Calculated properties

Pt5AlGe (P4/mmm); r²SCAN; density of states at the Fermi energy: 0.42 per eV per atom
Na3Cd2PdO6 (C2/m); r²SCAN; density of states at the Fermi energy: 0.55 per eV per atom
Mg<sub>4</sub>IrAg<sub>2</sub> (R-3m); r²SCAN; density of states at the Fermi energy: 0.42 per eV per atom
NbRh2Al3 (P4/mmm); r²SCAN; density of states at the Fermi energy: 0.39 per eV per atom
Cr<sub>2</sub>MnCo (F-43m); r²SCAN; density of states at the Fermi energy: 0.78 per eV per atom
Tm<sub>15</sub>S<sub>22</sub> (C2/m); r²SCAN; density of states at the Fermi energy: 0.062 per eV per atom
Sr<sub>3</sub>AuZn (Pmmn); r²SCAN; density of states at the Fermi energy: 0.75 per eV per atom
Cu<sub>2</sub>MgO<sub>4</sub> (Imma); r²SCAN; density of states at the Fermi energy: 0.33 per eV per atom